Simulation summary

## Sc3Ni4Ge2Si2 in Immm, orthorhombic
r²SCAN results
average partial charge on scandium by Bader partitioning: 1.58 e
average partial charge on nickel by Bader partitioning: -0.53 e
average partial charge on germanium by Bader partitioning: -1.12 e
average partial charge on silicon by Bader partitioning: -0.18 e

## LaFeGe3 in Cmmm, orthorhombic
r²SCAN results
average partial charge on lanthanum by Bader partitioning: 1.49 e
average partial charge on iron by Bader partitioning: -0.03 e
average partial charge on germanium by Bader partitioning: -0.49 e

## CePdGa6 in P4/mmm
r²SCAN results
average partial charge on cerium by Bader partitioning: 1.44 e
average partial charge on palladium by Bader partitioning: -0.94 e
average partial charge on gallium by Bader partitioning: -0.08 e

## Pd12P5 in I4/m, tetragonal
r²SCAN results
average partial charge on palladium by Bader partitioning: 0.00 e
average partial charge on phosphorus by Bader partitioning: 0.01 e

## Na3Ta2NbN6 in C2/m
r²SCAN results
average partial charge on sodium by Bader partitioning: 0.85 e
average partial charge on tantalum by Bader partitioning: 2.61 e
average partial charge on niobium by Bader partitioning: 2.46 e
average partial charge on nitrogen by Bader partitioning: -1.70 e

## CoRuGaSi in F-43m
r²SCAN results
average partial charge on cobalt by Bader partitioning: -0.16 e
average partial charge on ruthenium by Bader partitioning: -0.95 e
average partial charge on gallium by Bader partitioning: 0.60 e
average partial charge on silicon by Bader partitioning: 0.51 e

## Sr4Pd2Ag5 in P2/m, monoclinic
r²SCAN results
average partial charge on strontium by Bader partitioning: 1.36 e
average partial charge on palladium by Bader partitioning: -1.03 e
average partial charge on silver by Bader partitioning: -0.67 e

## NaTl4Cl5 in C2/m, monoclinic
r²SCAN+rVV10 results
average partial charge on sodium by Bader partitioning: 0.88 e
average partial charge on thallium by Bader partitioning: 0.72 e
average partial charge on chlorine by Bader partitioning: -0.75 e

## Hf2RhIr in Cmcm, orthorhombic
r²SCAN results
average partial charge on hafnium by Bader partitioning: 1.73 e
average partial charge on rhodium by Bader partitioning: -1.76 e
average partial charge on iridium by Bader partitioning: -1.70 e

## LiTh2Ir4Si3 in P-4m2
r²SCAN results
average partial charge on lithium by Bader partitioning: 0.83 e
average partial charge on thorium by Bader partitioning: 1.94 e
average partial charge on iridium by Bader partitioning: -1.75 e
average partial charge on silicon by Bader partitioning: 0.77 e

## BaSnO2 in P2_1/c, monoclinic
r²SCAN results
average partial charge on barium by Bader partitioning: 1.55 e
average partial charge on tin by Bader partitioning: 1.24 e
average partial charge on oxygen by Bader partitioning: -1.39 e

## Ti2CoB2 in P4/mbm
r²SCAN results
average partial charge on titanium by Bader partitioning: 1.50 e
average partial charge on cobalt by Bader partitioning: -0.46 e
average partial charge on boron by Bader partitioning: -1.27 e

## Li2Pd3B in P4_332, cubic
r²SCAN results
average partial charge on lithium by Bader partitioning: 0.86 e
average partial charge on palladium by Bader partitioning: -0.60 e
average partial charge on boron by Bader partitioning: 0.07 e

## LaMgPd4 in F-43m
r²SCAN results
average partial charge on lanthanum by Bader partitioning: 1.48 e
average partial charge on magnesium by Bader partitioning: 1.44 e
average partial charge on palladium by Bader partitioning: -0.73 e

## K2HgCdF6 in P21/c
r²SCAN results
average partial charge on potassium by Bader partitioning: 0.90 e
average partial charge on mercury by Bader partitioning: 1.32 e
average partial charge on cadmium by Bader partitioning: 1.49 e
average partial charge on fluorine by Bader partitioning: -0.77 e

## YNi2Al in Pmmn, orthorhombic
r²SCAN results
average partial charge on yttrium by Bader partitioning: 1.67 e
average partial charge on nickel by Bader partitioning: -1.56 e
average partial charge on aluminum by Bader partitioning: 1.45 e